Calculated properties

RbIrPoO<sub>6</sub> (space group P312, trigonal) / r2SCAN shifted to the HSE06 gap / refractive index at long wavelengths: 3.39 / electronic permittivity: 11.5 / refractive index at 589 nm: 2.02 / birefringence at long wavelengths: 1.764 / birefringence at 589 nm: 0.714 / onset of direct absorption at 1 per μm: 0.91 eV
C<sub>13</sub>H<sub>21</sub>NO<sub>4</sub>S (space group C2, monoclinic) / hybrid DFT (HSE06) / calculated least direct gap: 6.59 eV / calculated band gap with spin-orbit coupling: 6.54 eV
Pd4PtZn3 (space group Pmmm) / DFT (r2SCAN) / volume: 14.4 Å³ per atom
C<sub>12</sub>H<sub>16</sub>Cu<sub>2</sub>N<sub>8</sub> (space group Fdd2, orthorhombic) / r2SCAN+rVV10 / electron density of states mass: 8.3 m_e / effective density of conduction states at 300 K: 6e+20 per cm³ / distance to the next conduction band: 0.00 eV / hole mass: 6.4 m_e / hole density of states mass: 16 m_e / effective density of valence states at 300 K: 1.6e+21 per cm³
ScHf2Co (space group Cmcm) / DFT (r2SCAN) / nearest neighbours (Hf–Co): 2.52 Å / nearest neighbours (Sc–Co): 2.66 Å
SrPdSi (space group P2<sub>1</sub>/c, monoclinic) / DFT (r2SCAN) / plasma frequency: 2.53 eV / rms Fermi velocity: 4.68 ×10⁵ m/s / resistivity times mean free path: 37.2 ×10⁻¹⁶ Ω m² / lowest plasma frequency: 2.24 eV / highest plasma frequency: 2.78 eV / resistivity times mean free path along best axis: 32.6 ×10⁻¹⁶ Ω m²
AuSn<sub>2</sub>Sb<sub>2</sub> (space group Pbam, orthorhombic) / r2SCAN+rVV10 / electrons per atom (filled shells, Au 5d): 9.6 / band centre from the Fermi level (filled shells, Au 5d): -5.09 eV / electrons per atom (filled shells, Sn 5s): 1.7 / band centre from the Fermi level (filled shells, Sn 5s): -6.74 eV / electrons per atom (filled shells, Sn 5p): 2.3 / band centre from the Fermi level (filled shells, Sn 5p): -3.52 eV
V5Ge3B (space group P63/mcm) / DFT (r2SCAN) / nearest neighbours (V–B): 2.16 Å / nearest neighbours (V–V): 2.45 Å / nearest neighbours (V–Ge): 2.56 Å
Ra<sub>2</sub>CuSi<sub>2</sub>O<sub>7</sub> (space group P-42<sub>1</sub>m, tetragonal) / DFT (r2SCAN) / distance to the next valence band of its spin: 0.04 eV
Cs<sub>2</sub>RbGdF<sub>6</sub> (space group P2<sub>1</sub>/c, monoclinic) / DFT (r2SCAN) / formation energy: -3.53 eV per atom
Ti4CON2 (space group P2/m) / DFT (r2SCAN) / electrons per atom (filled shells, Ti 3d): 2.5 / band centre from the Fermi level (filled shells, Ti 3d): -3.85 eV / electrons per atom (filled shells, C 2p): 3.4 / band centre from the Fermi level (filled shells, C 2p): -4.00 eV / electrons per atom (filled shells, O 2p): 5.0 / band centre from the Fermi level (filled shells, O 2p): -6.88 eV
Co5Ru (space group Cm) / DFT (r2SCAN) / states at the Fermi level per eV per atom of its element (Co 3d): 0.58 / states at the Fermi level per eV per atom of its element (Ru 4d): 0.59
RhPdZnSn (space group F-43m) / DFT (r2SCAN) / states at Fermi level with spin-orbit coupling: 0.51 per eV per atom
BaNiRuP<sub>2</sub> (space group I-4m2, tetragonal) / DFT (r2SCAN) / mean spins with what they induce (Ni): 0.29 μB / mean spins with what they induce (Ru): 0.23 μB
MgCu<sub>2</sub>Al<sub>5</sub> (space group Immm, orthorhombic) / DFT (r2SCAN) / interband ε2 (0.5 eV): 77 / interband ε2 (0.75 eV): 86 / interband ε2 (1 eV): 76 / interband ε2 (1.25 eV): 62 / interband ε2 (1.5 eV): 54 / interband ε2 (2 eV): 33
MnAl<sub>2</sub>Si (space group P6<sub>3</sub>/mmc, hexagonal) / DFT (r2SCAN) / quadrupole coupling size (Al): 2.45 MHz / highest NQR line (Al): 0.736 MHz / field gradient Vzz (Si): 7.24 ×10²¹ V/m² / field gradient's asymmetry (Si): 0.03
CsNa<sub>2</sub>InBr<sub>6</sub> (space group R3, rhombohedral) / r2SCAN+rVV10 / hole mass (in the ab plane): 4.2 m_e / hole mass (along c): 10 m_e
Ba<sub>2</sub>Ce<sub>3</sub>O<sub>8</sub> (space group C2/m, monoclinic) / DFT (r2SCAN) / mean Bader basin volume (Ba): 27.7 Å³ / mean Bader basin volume (Ce): 16.6 Å³ / mean Bader basin volume (O): 18.0 Å³
Cs<sub>2</sub>Zn<sub>3</sub>NpF<sub>12</sub> (space group R-3m, rhombohedral) / DFT (r2SCAN) / volume: 17.4 Å³ per atom
Y<sub>2</sub>IrCuC (space group P4/mmm, tetragonal) / DFT (r2SCAN) / field gradient Vzz (C): -3.51 ×10²¹ V/m² / field gradient's asymmetry (C): 0.00
AgTi6S12 (space group C2/m) / DFT (r2SCAN) / electrons per atom (filled shells, Ag 4d): 9.7 / band centre from the Fermi level (filled shells, Ag 4d): -4.23 eV / electrons per atom (filled shells, Ti 3d): 2.6 / electrons per atom (filled shells, S 3p): 4.6 / band centre from the Fermi level (filled shells, S 3p): -3.53 eV
ThRh<sub>2</sub>Ge<sub>2</sub> (space group I4/mmm, tetragonal) / DFT (r2SCAN) / colour CIELAB (L*): 74 / colour CIELAB (a*): 6 / colour CIELAB (b*): 1 / colour CIELAB (C*): 6
Ti<sub>8</sub>Al<sub>2</sub>C<sub>3</sub>N<sub>3</sub> (space group P-3m1, trigonal) / DFT (r2SCAN) / formation energy: -1.26 eV per atom
Ni<sub>2</sub>PtSe<sub>6</sub> (space group C2/m, monoclinic) / r2SCAN+rVV10 / width of hyperbolic range: 0.00 eV / mean interband ε2 from 800 to 2500 nm: 32